ZrCu in P21/m, r2SCAN structure, axes a < b < c
functional: LAK
remark: the lattice has imaginary phonons at 295 K in one or more functionals
product ρλ of resistivity and mean free path (constant mean free path, from the conductivity's mean over directions): 15.5 ×10⁻¹⁶ Ω m²

NaCl-type yttrium monosulfide, r2SCAN structure
functional: r²SCAN
product ρλ of resistivity and mean free path (constant mean free path): 10.0 ×10⁻¹⁶ Ω m²

hexagonal InS2Ta in P6_3/mmc, r2SCAN structure
functional: r²SCAN
remark: without dispersion, so weakly bound layers or chains may lie too far apart
product ρλ of resistivity and mean free path (constant mean free path, along a): 18.2 ×10⁻¹⁶ Ω m²
product ρλ of resistivity and mean free path (constant mean free path, along c): 36.6 ×10⁻¹⁶ Ω m²
product ρλ of resistivity and mean free path (constant mean free path, from the conductivity's mean over directions): 21.8 ×10⁻¹⁶ Ω m²

cubic Be2Cu in Fd-3m
functional: r2SCAN with spin–orbit coupling
remark: not checked against measurements
product ρλ of resistivity and mean free path (constant mean free path): 13.3 ×10⁻¹⁶ Ω m²

C54 TiGe2 in Fddd, r2SCAN structure, axes a < b < c
functional: r2SCAN with spin–orbit coupling
product ρλ of resistivity and mean free path (constant mean free path, along a): 12.8 ×10⁻¹⁶ Ω m²
product ρλ of resistivity and mean free path (constant mean free path, along b): 14.8 ×10⁻¹⁶ Ω m²
product ρλ of resistivity and mean free path (constant mean free path, along c): 15.4 ×10⁻¹⁶ Ω m²
product ρλ of resistivity and mean free path (constant mean free path, from the conductivity's mean over directions): 14.2 ×10⁻¹⁶ Ω m²

CaPdPb in P-62m, r2SCAN structure
functional: r2SCAN with spin–orbit coupling
product ρλ of resistivity and mean free path (constant mean free path, along a): 26.7 ×10⁻¹⁶ Ω m²
product ρλ of resistivity and mean free path (constant mean free path, along c): 24.6 ×10⁻¹⁶ Ω m²
product ρλ of resistivity and mean free path (constant mean free path, from the conductivity's mean over directions): 26.0 ×10⁻¹⁶ Ω m²

B2 HgLu, r2SCAN structure
functional: LAK
product ρλ of resistivity and mean free path (constant mean free path): 11.8 ×10⁻¹⁶ Ω m²

hexagonal Ge2Ir3La in P6/mmm, r2SCAN structure
functional: r²SCAN
product ρλ of resistivity and mean free path (constant mean free path, along a): 39.0 ×10⁻¹⁶ Ω m²
product ρλ of resistivity and mean free path (constant mean free path, along c): 7.88 ×10⁻¹⁶ Ω m²
product ρλ of resistivity and mean free path (constant mean free path, from the conductivity's mean over directions): 16.8 ×10⁻¹⁶ Ω m²